crystal & symmetry & case & functional & remark & result \\
\hline
(110)-oriented tetragonal intermetallic HfCu2 surface & I4/mmm & 4.6 Å thick & r2SCAN & - & D(E) averaged from about 0.2 eV below to about 0.2 eV above E_F 0.405 states/eV per atom \\
trigonal magnesium copper arsenide (MgCuAs) & P3m1 & - & HSE06 & - & D(E) averaged from about 0.2 eV below to about 0.2 eV above E_F 0.056 states/eV per atom \\
Zr3TiTe8 & R-3m & sheet, 3 layers & r2SCAN+SOC & doubtful & D(E) averaged from about 0.2 eV below to about 0.2 eV above E_F 0.255 states/eV per atom \\
TiVGe & P4/nmm & (101) surface, 9.5 Å film & LDA & - & D(E) averaged from about 0.2 eV below to about 0.2 eV above E_F 0.974 states/eV per atom \\
(0001)-oriented hexagonal intermetallic ScTi3In3 surface & P63/m & 11.7 Å thick & r2SCAN+D3(BJ)-ATM & - & D(E) averaged from about 0.2 eV below to about 0.2 eV above E_F 1.016 states/eV per atom \\
hexagonal lanthanum hafnium germanide (LaHfGe3) & P63/mmc & (11-20)-oriented surface, 12.8 Å thick & r2SCAN+SOC & - & D(E) averaged from about 0.2 eV below to about 0.2 eV above E_F 0.311 states/eV per atom \\
rhombohedral intermetallic Ba4Au3 & R-3m & - & PBEsol & - & D(E) averaged from about 0.2 eV below to about 0.2 eV above E_F 0.821 states/eV per atom; G_VRH 11.93 GPa; Hill Young's modulus E_H 31.47 GPa; c11 45.08 GPa; c12 21.01 GPa; c13 21.98 GPa \\
intermetallic AgIn5 & - & (010) surface slab, film thickness ~13 Å & PBEsol & doubtful & D(E) averaged from about 0.2 eV below to about 0.2 eV above E_F 0.398 states/eV per atom \\
cubic W & Pm-3n & - & r2SCAN & doubtful & D(E) averaged from about 0.2 eV below to about 0.2 eV above E_F 0.285 states/eV per atom \\
BaCoSi2 & Pmmn & (100) surface, 3.9 Å film & vdW-DF3-opt1 & - & D(E) averaged from about 0.2 eV below to about 0.2 eV above E_F 0.829 states/eV per atom \\
manganese gallium silicide (Mn2Ga2Si) & - & (0001) surface slab, ca. 10 Å thick, in the ordered crystal's own setting & vdW-DF-cx & - & D(E) averaged from about 0.2 eV below to about 0.2 eV above E_F 0.580 states/eV per atom; spin polarisation in the vicinity of the Fermi level 8.16 %; maximum local spin moment 2.723 Bohr magnetons \\
La2CoSi & R3m & (11-20) surface, 6.1 Å film & PBEsol & - & D(E) averaged from about 0.2 eV below to about 0.2 eV above E_F 1.091 states/eV per atom \\
Hf4NiSn & P4/mcc & (101) surface, 6.3 Å film & HSE06 & - & D(E) averaged from about 0.2 eV below to about 0.2 eV above E_F 0.654 states/eV per atom \\
Ti2Ta2C3 & C2/m & (001) surface, 15.5 Å film & r2SCAN+SOC & - & D(E) averaged from about 0.2 eV below to about 0.2 eV above E_F 0.448 states/eV per atom \\
Zr2S3 & C2/m & (010) surface, 5.4 Å film & LDA & - & D(E) averaged from about 0.2 eV below to about 0.2 eV above E_F 0.614 states/eV per atom \\
CoPt5 & - & (110) film, about 8 Å thick ({100} on the underlying cubic axes) & HSE06 & - & D(E) averaged from about 0.2 eV below to about 0.2 eV above E_F 0.449 states/eV per atom; spin polarisation in the vicinity of the Fermi level -4.29 %; maximum local spin moment 2.541 Bohr magnetons \\